First-principles data

According to r2SCAN+U shifted to the HSE06 gap, InV3O8 (No. 1) has a RI (long-wavelength limit) of 2.30, a high-frequency dielectric constant of 5.31, a refractive index n (λ = 589 nm) of 2.50, a Δn(λ → ∞) of 0.228, a birefringence at 589 nm of 0.333 and a direct absorption edge (α = 1 μm⁻¹) of 2.46 eV.
At the r2SCAN+U level, CsPb2NpCl8 (P-1) shows a formation enthalpy of -1.83 eV per atom.
According to r2SCAN+rVV10, ordered Cs0.5Rb0.5I (No. 123) has an atomic volume of 44.2 Å³/atom.
At the r2SCAN meta-GGA level, Cd3GeSe2F6 (No. 12) shows a Ge–F nearest-neighbor distance of 1.81 angstrom and a Cd–Se nearest-neighbor distance of 2.53 angstrom.
At the r2SCAN meta-GGA level, Ac2ZnSnO6 (P21/c) shows a Sn–O nearest-neighbor distance of 2.06 angstrom, a Zn–O nearest-neighbor distance of 2.11 angstrom and an Ac–O nearest-neighbor distance of 2.52 angstrom.
According to r2SCAN meta-GGA, Na2CuSe2 (Cmc21) has a 3d-projected local density of states at the Fermi level per eV per copper atom of 1.02 and a 4p-projected local density of states at the Fermi level per eV per selenium atom of 1.20.
At the r2SCAN meta-GGA level, Er3Ni6Si2 (Im-3m) shows an Er 5d orbital occupancy per atom of 2.3, an Er 5d-band center vs. EF (occupied states) of -2.67 eV, a Ni 3d orbital occupancy per atom of 8.9, a Ni 3d-band center vs. EF (occupied states) of -2.22 eV, a Si 3p orbital occupancy per atom of 3.2 and a Si 3p-band center vs. EF (occupied states) of -3.91 eV.
According to r2SCAN meta-GGA, Hf3GeC (No. 63) has a ⟨V_Bader⟩(Hf) of 15.0 Å3, a ⟨V_Bader⟩(Ge) of 24.1 Å3 and a ⟨V_Bader⟩(C) of 14.2 Å3.
According to r2SCAN meta-GGA, Co2Pd3 (No. 166) has a free-carrier plasma frequency of 6.16 eV, a Fermi-surface rms average of vF of 4.42 ×10⁵ m/s, a bulk resistivity × electron mean free path of 7.35 ×10⁻¹⁶ Ω m², a ħω_p,min of 5.07 eV, a plasma frequency along the direction where it is highest of 6.64 eV and an electrical resistivity times electron mean free path (ρ·λ) for transport along the best axis of 6.00 ×10⁻¹⁶ Ω m².
According to r2SCAN meta-GGA, Ba6RhPd2Ag (R3) has an atomic volume of 39.6 Å³/atom.
At the r2SCAN+rVV10 level, K2U2TiS6 (No. 12) shows a formation enthalpy of -1.72 eV per atom.
According to r2SCAN meta-GGA, Mg5TiPt6 (Immm) has a formation enthalpy of -0.93 eV per atom.
According to r2SCAN+rVV10, RbCdNpTe3 (No. 11) has a Cd–Te nearest-neighbor distance of 2.78 angstrom, a Np–Te nearest-neighbor distance of 3.12 angstrom and a Rb–Te nearest-neighbor distance of 3.62 angstrom.
According to r2SCAN+rVV10, Rb2KZnCl5 (No. 140) has an effective mass of electrons of 0.46 m₀.
According to r2SCAN+U+rVV10, Ag6NiBr12 (No. 148) (remark: metallic, and in good metals electrons carry most of the heat) has a Pugh ratio (K/G) of 3.55, a P-wave velocity VP of 3.01 km/s, a vt of 1.36 km/s, an average sound velocity of 1.54 km/s, a Debye temperature TD of 154 K and a lower limit of lattice thermal conductivity of 0.36 W/m·K.
According to r2SCAN meta-GGA, Ta3WMo2 (No. 123) has a 5d-projected local density of states at the Fermi level per eV per tantalum atom of 0.42, a 5d-projected local density of states at the Fermi level per eV per tungsten atom of 0.68 and a 4d-projected local density of states at the Fermi level per eV per molybdenum atom of 0.66.